Simulation summary

CaAl₂O₄ (space group P2₁), wavelength: 193, thickness: 2000, diameter: 50, bias: 3, gap: HSE06, bands: semilocal / a photodiode's simulation (drift-diffusion, with HSE06's gap and AMSET on r2SCAN's bands) / photodiode 3 dB bandwidth: 0.14 GHz / quantum efficiency η at λ = 193 nm: 67 % / bandwidth-efficiency product: 0.09 GHz / saturation current density J_sat: 43.8 A/cm²
Hg₂ZnSe₂S (space group Cmc2₁) / r2SCAN+rVV10 / cell volume per atom: 25.4 Å³ per atom
(101̄0)-oriented Sr₃Rh(CN)₃ surface (space group P6₃/m) / r2SCAN / E_vac − E_VBM: 2.43 eV
CaBi₄O₉ (space group Cmc2₁) / HSE06 / net magnetic moment μ: 0.00 Bohr magnetons per atom
ScTe3 (space group P21/m) / HSE06 / calculated E_gap: 0.00 eV
TaMnPd₆ (space group P4/mmm) / r2SCAN (remark: the magnetic order is undecided) / net magnetic moment μ: 0.58 Bohr magnetons per atom
1T-Li₂NiO₂ / r2SCAN+U (remark: without scattering by spins) / κL along a at 300 K (BTE, r2SCAN+U): 13.98 W/(m K) / b-axis lattice thermal conductivity κl at T = 300 K from Boltzmann transport theory at the r²SCAN+U level: 13.98 W/(m K) / r²SCAN+U Boltzmann transport lattice thermal conductivity κ_lat along [001] at 300 K: 9.46 W/(m K) / lattice thermal conductivity along the most conductive direction at 300 K (BTE, r2SCAN+U): 13.98 W/(m K) / orientation-averaged κph at 300 K with all elements monoisotopic (Boltzmann transport, r2SCAN with a Hubbard U correction): 12.75 W/(m K)
Na₂ZnSnO₄ (space group P2/m) / r2SCAN+rVV10 / net magnetic moment μ: 0.00 Bohr magnetons per atom